Crystal; Case; Theory; Remark; Formation energy relative to CH4(g), H2O(g) and H2(g) [eV]
PF3-precovered Mo(110) (3.6 PF3 per nm²) with adsorbed CHOH; slab cell with a surface area of 1.12 nm²; r2SCAN+rVV10//rev-vdW-DF2; the same calculation in rev-vdW-DF2 missed its lab check on clean surfaces; 0.91